Formula; Space group; Case; Method; Remark; Result
GaAs; -; complex formed by nitrogen incorporated on the arsenic sublattice and a vacancy on the arsenic sublattice, charge +1, atom: As with 4 Ga at 2.45 to 2.51 Å, 3.9 Å from the defect; DFT-r2SCAN; -; "As Bader charge q (ground state) -0.66 e; Bader charge difference Δq of As (defective minus pristine crystal) 0.01 e"
CHCHCHC(ads) → CCHCHC(ads) + H(ads) on the W(110) surface; -; -; r2SCAN+rVV10//rev-vdW-DF2; the same calculation in rev-vdW-DF2 missed its lab check; barrier height from the adsorbed reactant to the transition state 0.68 eV
gas-phase dissociative electron attachment e⁻ + SiEt2Cl → SiEt2 + Cl⁻; -; -; B2GP-PLYP-D3(BJ)//ωB97X-D3(BJ); not checked against measurements; reaction threshold energy from thermochemistry at 0 K 0.33 eV
slab of Si(100)-(2×1) with each dimer atom capped by one H and 6.8 caps per nm² subsequently exchanged for Cl; -; recoil ejection of SiCl from the surface, single trajectory, recoil energy 9.526 eV, whole SiCl group kicked along the outward surface normal, 3 Si–Si bonds to the surface, group's Si atom 1.94 Å below the topmost atom, 1.18 nm² cell, 0 K; r2SCAN molecular dynamics; -; "normal kinetic energy of SiCl at 120.21 fs 0.82 eV; normal kinetic energy of SiCl at 153.44 fs 0.59 eV"
amorphous mixed oxide of indium, gallium and zinc in the atomic proportions 1:1:2; -; "O atom (bonded to 2 In and 2 Zn; 3.94 Å from the defect) at an O vacancy holding one H (charge -1; as H on metal; the missing O was bonded to 2 Ga and 1 Zn; nearest metals Ga at 1.6 Å, Zn at 2.0 Å, In at 3.0 Å, Zn at 3.2 Å and Zn at 3.4 Å)"; DFT-r2SCAN; "such values missed their lab check; a learned potential made the glass; it may ionize in a larger cell; metals trap two of the electrons, and in HSE06 such forms are almost never as stable as charge +1; includes a lasting rearrangement of the glass"; "electric quadrupole coupling constant C_Q of the O-17 nucleus 1.94 MHz; ηQ 0.73"
attack of HF2⁻, accompanied by NH4⁺, that cleaves the Si–O bond of Si(OH)F2-OSiH3 (a molecular model of SiO2) in water; -; associative route in 1 M pre-associated etchant with 3 extra explicit solvent waters; ωB97M-V/C-PCM//B3LYP-D4; this method missed its lab check; "Gibbs energy change ΔG for forming the prereaction complex from the separated reactants at 25 °C 20.2 kJ/mol; Gibbs energy of activation Δ‡G for TS1 measured from the isolated reactants (formation of the Si-F bond, 25 °C) 27.8 kJ/mol; relative Gibbs energy of intermediate 1 (adduct, 25 °C, separated reactants = 0) -5.1 kJ/mol; G(TS2) − G(separated reactants) at 25 °C (TS2: Si–F formation + 3 H transfers) 36.9 kJ/mol; free energy of intermediate 2 (an adduct) with respect to the isolated reactants at 25 °C -17.0 kJ/mol; free energy of adduct intermediate IM3 with respect to the isolated reactants at 25 °C 22.9 kJ/mol"
reaction NiF2(g) + e⁻ → NiF(g) + F⁻(g); -; -; ωB97M-V//ωB97X-D3(BJ); not checked against measurements; reaction threshold energy from thermochemistry at 0 K 1.68 eV
bare wurtzite ZnO(10-10); -; ordered monolayer of the phosphonic acid C7H9O3P (R-PO(OH)2 → RPO3H* + H*, R = benzyl, H* on a surface anion), molecules packed at 2.98 per nm², 1 to a cell; r2SCAN+rVV10 on rev-vdW-DF2 geometries; "this kind of calculation missed its lab check; such changes were mostly too negative"; Φ_coated − Φ_uncoated (step in E_vac at zero band bending) -0.24 eV
the gas-phase reaction CH2CHC(O)CHCHCCH → CH2CHCO + CHCHCCH; -; -; PBE0-D3(BJ); not checked against measurements; "enthalpy of reaction at 298 K 387.4 kJ/mol; ΔrS at 298 K, 1 bar 196 J/(mol K)"
zircon-type HfSiO4; -; B_i migration, path: the lowest for long-range travel along one line, charge +3; DFT-PBEsol; not checked against measurements; "ΔP_min, lowest principal value of the transition-state elastic dipole tensor less the orientational average of the ground-state one (P > 0 for expansion) -5.2 eV; second-largest eigenvalue of the migration dipole tensor P_sad − ⟨Pgs⟩, ground state averaged over its orientations, positive sign for dilation 4.3 eV; maximum eigenvalue of the elastic dipole difference P_saddle − ⟨Pgs⟩, with ⟨ ⟩ the average over orientations (positive = expansive) 6.9 eV"
isolated Mn atom adsorbed on the basal plane of single-layer 1T-HfS2; -; -; rev-vdW-DF2; the same calculation in r2SCAN+rVV10 missed its lab check on barriers; ΔE_hop, easy direction 0.692 eV
surface reaction RuO3_ads → RuO2_ads + O_ads on Ru(0001) with 15.7 × 10¹⁴ cm⁻² of preadsorbed Si; -; periodic surface cell of 1.02 square nanometres; rev-vdW-DF2; "this method missed its lab check on clean surfaces' barriers; the surface itself rearranges; an adsorbed state may be short-lived; the barrier may be far too high, as the path may not begin at the reactant's lowest pose; the layer is metastable; only an estimate, as no saddle converged"; barrier height from the adsorbed reactant to the transition state 0.42 eV
4H-SiC; P63mc; Mn on Si's site, 4H polytype, quasi-cubic (k) Si site, charge -2, 5 unpaired electrons, no free-carrier scattering, 1e20 defects/cm³; HSE06 (partly with r2SCAN force constants) + T-matrix and Boltzmann transport; "the same calculation in r2SCAN missed its lab check on dopants that give free carriers; the defect's scattering is probably a little low; leaves out scattering by the defect's spin or reorientation"; "κ_lat perpendicular to c at 300 K 230 W/mK; c-axis lattice thermal conductivity κL at 300 K 199 W/mK"
the reaction CH3CHCH* → CH3CCH* + H* on Hf/N-terminated HfN(100); -; -; RPBE//rev-vdW-DF2; the program warned about an electronic state; barrier height from the adsorbed reactant to the transition state 1.16 eV
polar orthorhombic Hf0.5Zr0.5O2 (space group 29) with cation-site Al at 6.25% and compensating O vacancies on 1.56% of the O sublattice; -; mechanically free, single Hf15Zr15Al2O63 SQS, monodomain, long axis as 1, polarization as 3, sign of P taken from the fluorite reference; DFT-r2SCAN; not checked against measurements; "piezoelectric coefficient e33 -1.15 C/m2; piezoelectric coefficient e31 -1.82 C/m2; piezoelectric coefficient e32 -1.57 C/m2; piezoelectric coefficient e15 -0.29 C/m2; piezoelectric coefficient e24 0.96 C/m2"
parallel bilayer of SnS2 on H-MoTe2 midway between AbA BcA and AbA CaB stacking; -; stacking notation starts at the bottom, capitals mark anions, common in-plane lattice imposed on the layers; rev-vdW-DF2; "not checked against measurements; rough, as the gap is nearly or fully closed; sensitive to the choice of valence shells"; "stacking energy referenced to AbA BcA 34.41 meV per unit cell; vertical distance between the nearest atomic planes of adjacent layers 3.302 Å"
polar o-Hf0.5Zr0.5O2 co-doped with cation-site Y (6.25%) and anion-site F (3.12%); -; σ = 0, single SQS configuration, Hf15Zr15Y2O62F2; r2SCAN+rVV10; -; "effective coordination number of O 3.4; average bond length of O 2.141 Å; effective coordination number of F 3.0; average bond length of F 2.212 Å"
InGaZnO4 (amorphous, quench rate = 270 K/ps); -; "In atom (neighbours O at 2.02, 2.07, 2.09, 2.25, 2.31 and 2.52 Å; nearest metal Ga at 3.00 Å; 4.8 Å from the defect) at an O vacancy holding one H (charge 0; as H on metal; the missing O was bonded to 1 In, 1 Ga and 2 Zn; nearest metals Ga at 1.9 Å, Zn at 2.4 Å, Zn at 2.5 Å, In at 2.9 Å and Ga at 3.4 Å)"; LAK on r2SCAN geometries; "a learned potential made the glass; this form is never the stable one in HSE06"; "local s spin magnetization inside the PAW sphere -0.001 electrons; p contribution to the atom's net spin in its projector augmented-wave (PAW) sphere -0.002 electrons; d-projected spin population within the atomic PAW sphere -0.001 electrons"
WSi2; I4/mmm, tetragonal; structure type C11b, tensile axis [100], superposed hydrostatic tension held at 2 GPa, other stresses relaxed, hydrostatic state taken as zero stress and strain; DFT-r2SCAN; -; "ρv² of the slowest elastic wave at 10% elongation 113.6 GPa; ρv² of the slowest elastic wave at 12.5% elongation 91.9 GPa"
Ge; -; substitutional lithium, defect charge -3, off-center Li resembling an interstitial next to a vacancy, scattering by free carriers excluded, 1e20 defects per cm³; PBEsol (partly with r2SCAN force constants) + T-matrix and Boltzmann transport; "the same calculation in r2SCAN missed its lab check on dopants that give free carriers; rough, as its electronic state depends on the k-points; the host's gap nearly or wholly closes in this functional; rough, as a distortion around the defect is nearly unstable; the force constants are rough; sensitive to a small gap between the defect's levels"; "mode-averaged phonon scattering rate at 0.5 THz due solely to defect-induced mass disorder 0.011 ns⁻¹; mode-averaged phonon scattering rate at 1 THz due solely to defect-induced mass disorder 0.18 ns⁻¹; mode-averaged phonon scattering rate at 1.5 THz due solely to defect-induced mass disorder 1.2 ns⁻¹; mode-averaged phonon scattering rate at 2 THz due solely to defect-induced mass disorder 6.5 ns⁻¹; mode-averaged phonon scattering rate at 3 THz due solely to defect-induced mass disorder 34 ns⁻¹; mode-averaged phonon scattering rate at 4 THz due solely to defect-induced mass disorder 9.8 ns⁻¹"
amorphous mixed oxide of indium, gallium and zinc in the atomic proportions 4:1:1; -; "O atom (bonded to 3 In and 1 Ga; 2.57 Å from the defect) at an O vacancy holding two H (charge 0; as two H on metals; the missing O was bonded to 4 In; nearest metals In at 2.2 Å, In at 2.2 Å, In at 2.2 Å, In at 2.3 Å and In at 3.7 Å)"; HSE06 on r2SCAN geometries; "such values missed their lab check; a learned potential made the glass; includes a lasting rearrangement of the glass"; electric quadrupole coupling constant C_Q of the O-17 nucleus -2.46 MHz
an adlayer of AlCl on Al-terminated Al3Ti(110); -; 1.4 nm² cell; rev-vdW-DF2; "at best metastable in rev-vdW-DF2; lies above a mixture of thinner and denser layers in rev-vdW-DF2"; "work function Φ at 4.3 nm⁻² 5.13 eV; Δq_Bader per adsorbate (mean, negative for electron gain) at 4.3 nm⁻² -0.26 e"
polar orthorhombic HfO2 (space group 29) with cation-site Gd at 6.25% and compensating O vacancies on 1.56% of the O sublattice; -; (111) film, 0% biaxial strain, one Hf30Gd2O63 SQS; DFT (LDA); "not checked against measurements; 4f levels left out"; theoretical energy gap (counting any defect levels) 3.35 eV
reaction Mo(CH3NCH2)(N(CH3)2)* → Mo(N(CH3)2)* + CH3NCH2* on Mo(110); -; -; rev-vdW-DF2; -; "r(Mo···N) of the scissile bond in the transition structure 2.92 Å; ν‡ (magnitude of the imaginary frequency, fixed slab) 114 1/cm; q_ads(TS), net Bader charge -1.03 e; change in forward activation energy on including zero-point energy -0.02 eV"